Calculated properties

A hydroxyl's O at interstitial H (charge +1) in amorphous InGaO_x (In/Ga = 2/1) was studied in r2SCAN with half a core hole (remark: such values missed their lab check; a learned potential made the glass; some sites include a lasting rearrangement of the glass), where its scatter (1σ) of the centroid of the O K-edge absorption (over 33 sites) equals 0.35 eV, its centroid of the O K-edge absorption (over 528 to 548 eV, with 1 eV broadening, calibrated to ZnO's measured peak, mean over the 7 sites where it's bonded to 2 In) equals 539.82 eV, its centroid of the O K-edge absorption (over 528 to 548 eV, with 1 eV broadening, calibrated to ZnO's measured peak, mean over the 4 sites where it's bonded to 2 In and 1 Ga) equals 539.98 eV, its centroid of the O K-edge absorption (over 528 to 548 eV, with 1 eV broadening, calibrated to ZnO's measured peak, mean over the 11 sites where it's bonded to 3 In) equals 539.98 eV, its centroid of the O K-edge absorption (over 528 to 548 eV, with 1 eV broadening, calibrated to ZnO's measured peak, mean over the 3 sites where it's bonded to 1 In and 1 Ga) equals 540.19 eV and its centroid of the O K-edge absorption (over 528 to 548 eV, with 1 eV broadening, calibrated to ZnO's measured peak, mean over the 7 sites where it's bonded to 1 In and 2 Ga) equals 540.42 eV.